| Formula | Symmetry | System | Theory | Density of states within about 0.4 eV of the Fermi level [states/eV per atom] |
|---|---|---|---|---|
| NiMo₇ | Im-3m | palladium substituting for nickel (Pd_Ni), substitution level 1/4 | GGA-PBEsol | 0.901 |
| GaPdRhMg | F-43m | - | LDA | 0.392 |